Calculated properties

Calculations on the reaction Rh(acac)(CO)2* → Rh(CO)2* + acac* on Rh(111) precovered with 7.6 CO per nm² (1.57 nm² cell, acac: acetylacetonate) with harmonic transition-state theory on RPBE//rev-vdW-DF2 (remark: the barrier may be far too high, as the path may not begin at the reactant's lowest pose; the barrier may be far too high, as the top wasn't joined to the reactant; no saddle, as the path falls straight to the products; may be too fast, as any rise to the separated fragments isn't counted) yield a log10 of the reaction probability per collision from the gas (300 °C, if the layer doesn't block it) of -33.1.
Calculations on rock salt ZnO with Sn on 2.08% of the cation sites and compensating vacancies on 2.08% of the cation sites (stress-free, one quasi-random Zn46SnO48 cell) with GGA-PBEsol (remark: the same calculation in HSE06 missed its lab check) yield a calculated band gap (counting any defect levels) of 0.80 eV.
With rev-vdW-DF2, we obtain for the elementary step CH3CH2OH* → CH2CH2OH* + H* on the Ru(0001) surface precovered by 3.1 Me-amd nm⁻² (1.59 nm² cell, Me-amd: N,N'-dimethylacetamidinate) a C-H distance in the transition state (breaking bond) of 1.50 Å, a magnitude of the transition state's imaginary frequency (rigid slab) of 987 cm-1, a net Bader charge on the adsorbate in the transition state of -0.25 e and a zero-point correction to the forward barrier of -0.17 eV.
With harmonic transition-state theory on rev-vdW-DF2, we obtain for the elementary step SiH2Cl2* → SiH2Cl* + Cl* on the Si termination of tetragonal WSi2(112) at 6.4 nm⁻² Br precoverage (lateral cell area: 1.24 nm²) (remark: this method missed its lab check on clean surfaces' barriers; the surface itself rearranges; the layer rearranges into a higher form than its reference, and a lower one may exist; the layer has a lower arrangement that the search missed) a log10 of the backward rate constant in s⁻¹ (300 °C, per site at unit coverages) of -3.5.
With PBEsol + non-self-consistent spin-orbit coupling on rescaled r2SCAN geometries, we obtain for Pt2Si (I4/mmm) (remark: not checked against measurements) a bulk ballistic conductance per area at 300 K (along [001]) of 0.929 ×10¹⁵ S/m².
Calculations on a complex of the N interstitial and Ta on the Hf site in monoclinic hafnia (charge -3, spin 1/2, about C1 symmetry, nucleus: Hf with 7 O at 2.06 to 2.20 Å, 3.38 Å from the atom with the most spin) with DD-PBE0 on HSE06 geometries (remark: hardly checked against measurements for such a metal; the isotropic part lacks core polarization) yield an isotropic ¹⁷⁷Hf hyperfine coupling a of 9.81 MHz and an axial ¹⁷⁷Hf hyperfine coupling b (A∥ = a + 2b) of 0.45 MHz.
Calculations on a Zn atom (bonded to 4 O; 3.28 Å from the defect) at an O vacancy with one H 3.9 Å away (charge -1; as H on metal; the missing O was bonded to 1 In and 3 Zn; the metals nearest to the vacant site are In at 1.7 Å, Zn at 1.8 Å, In at 2.4 Å, In at 2.5 Å and Zn at 3.2 Å) in amorphous In-Zn oxide (In:Zn = 1:2) with r²SCAN (remark: such values missed their lab check; a learned potential made the glass; it may ionize in a larger cell; metals trap two of the electrons, and in HSE06 such forms are almost never as stable as charge +1; includes a lasting rearrangement of the glass) yield a quadrupole coupling C_Q of ⁶⁷Zn of -27.4 MHz and a field-gradient asymmetry η of 0.68.
Calculations on a Zn atom (bonded to 4 O; 3.74 Å from the defect) at an O vacancy with one H 3.1 Å away (charge -1; as H on metal; the missing O was bonded to 1 Ga and 2 Zn; the metals nearest to the vacant site are Zn at 1.6 Å, Ga at 1.6 Å, Zn at 2.2 Å, Zn at 2.6 Å and In at 3.3 Å) in amorphous multicomponent oxide with In, Ga and Zn cations in a mole ratio of 2:1:1 with LAK on r2SCAN geometries (remark: such values missed their lab check; a learned potential made the glass; the structure isn't a minimum in HSE06; it may ionize in a larger cell; metals trap two of the electrons, and in HSE06 such forms are almost never as stable as charge +1) yield a quadrupole coupling C_Q of ⁶⁷Zn of 21.6 MHz.